Calculated properties

formula & case & functional & remark & reactive adsorption energy from the gas (negative if exothermic) [eV] \\
\hline
WCl$_{5}$ on the bare GaN(10$\bar{1}$0) surface & coverage 1.01 per nm², reacted: split into WCl4 (on Ga and N) and Cl (on Ga), 1 W-Cl bond opened & HSE06-D3//r²SCAN+rVV10 & not checked against measurements; other products may be lower & -5.03 \\
SiHCl$_{3}$ on a fluorinated rutile TiO$_{2}$(110) slab with 5.2 terminal and 5.2 bridging F per square nanometre & coverage 0.87 per nm², reacted: split into SiCl3 (on O) and H (on O), 1 Si-H bond opened & HSE06-D3//r²SCAN+rVV10 & not checked against measurements; electrons probably enter the slab's conduction band, so it's sensitive to the cell and method; depends on the slab's thickness; the surface is metastable, as it has a lower form; other products may be lower & -1.56 \\
F$_{2}$ adsorbed on hydroxylated monoclinic HfO$_{2}$(001) with 7.6 × 10¹⁴ bridging OH per cm² & coverage 0.95 per nm², reacted: split into 2 × F (on Hf), 1 F-F bond opened & ωB97M-V//r²SCAN+rVV10 & not checked against measurements; other products may be lower & -4.10 \\
RuO$_{4}$ adsorbed on germanium (100)-(2×1) terminated with one Cl per dimer atom & coverage 0.78 per nm², reacted: 2 of its O on 1 Ge, 1 of its O on 2 Ge, inserted into a surface bond, and in the surface 2 Ge-Ge bonds opened & r²SCAN+rVV10 & not checked against measurements; other products may be lower & -1.96 \\
EtOH adsorbed on β-Si3N4(0001) with 6.0 Cl and 6.0 NH per nm² & coverage 0.67 per nm², reacted: split into C2H5O (on Si) and HCl (with Cl from the surface, unbound), 1 O-H bond opened & RPBE-D3//r²SCAN+rVV10 & not checked against measurements; other products may be lower & -0.47 \\
WF$_{6}$/a-Al$_{2}$O$_{3}$, clean amorphous surface & coverage 0.90 per nm², reacted: split into WF5 (on Al and O) and F (on Al), 1 W-F bond opened & HSE06-D3//r²SCAN+rVV10 & not checked against measurements; one small patch, and a learned potential made the glass; other products may be lower & -3.21 \\
ZrCl$_{4}$ on 1 ML OH-capped Si(111) (one OH atop each top Si) & coverage 0.87 per nm², reacted: split into ZrCl3 (on O) and Cl (unbound), 1 Zr-Cl bond opened & ωB97M-V//r²SCAN+rVV10 & not checked against measurements; an idealized termination; other products may be lower & -1.55 \\